DFT results

We ran HSE on P on O's site in bixbyite In2O3 (Ia-3) (charge +5, P relaxed off the site, like an interstitial beside a vacancy) and found that its distance r(P–O) to the nearest O (counting atoms neighbouring P or its initial position) is 1.56 Å, its P–O distance for the 2nd to 3rd nearest O atoms among the neighbors of P and of its initial site is 1.57 Å, its distance r(P–In) to the nearest In (counting atoms neighbouring P or its initial position) is 2.50 Å, its P–In distance for the 2nd nearest In atom among the neighbors of P and of its initial site is 3.00 Å, its 3rd shortest P–In distance, counting neighbors of P and of its unrelaxed position is 3.02 Å and its 4th shortest P···In contact distance among In atoms adjacent to P or to its initial position is 3.97 Å. When substitutional P on the Mg site in MgO (No. 225) (defect charge of +1) is calculated with HSE, the distance between P and its 3 nearest O neighbours is 1.72 Å, the harmonic phosphorus–oxygen stretch constant for the 3 closest oxygen atoms is 8.8 eV/Å², the d(P–O) for the 4th–6th nearest O atoms is 2.48 Å and the k$_{stretch}$(P–O) for the 4th–6th nearest O is -0.3 eV/Å². When substitutional P on the Hf site in baddeleyite-type HfO$_{2}$ (defect charge +1, P relaxes away from the ideal site) is calculated with HSE, the distance r(P–O) to the nearest O (counting atoms neighbouring P or its initial position) is 1.52 Å, the k$_{stretch}$(P–O) for the O closest to P among those adjacent to it or to its initial site is 33.3 eV/Å², the P–O distance for the 2nd to 3rd nearest O atoms among the neighbors of P and of its initial site is 1.55 Å, the P–O stretching force constant for the 2nd to 3rd nearest O atoms among the neighbors of P and of its initial site is 27.5 eV/Å², the 4th shortest P···O contact distance among O atoms adjacent to P or to its initial position is 1.59 Å and the P–O stretching force constant for the 4th nearest O among the neighbors of P and of its initial site is 21.5 eV/Å². We ran HSE on P on In's site in ZnInGaO4 (R3m) (ordered model, charge +2) (remark: its small supercell probably lowers the symmetry) and found that its interatomic distance r(P–O) to the 6th closest O atom is 1.80 Å and its spring constant along the line from phosphorus to the 6th closest oxygen atom is -0.8 eV/Å². When P on Al's site in alpha-Al2O3 (R-3c) (neutral) is calculated with GGA-PBEsol, the distance between P and its 3 nearest O neighbours is 1.79 Å, the harmonic phosphorus–oxygen stretch constant for the 3 closest oxygen atoms is 3.6 eV/Å², the d(P–O) for the 4th–6th nearest O atoms is 2.31 Å and the k$_{stretch}$(P–O) for the 4th–6th nearest O is 0.9 eV/Å².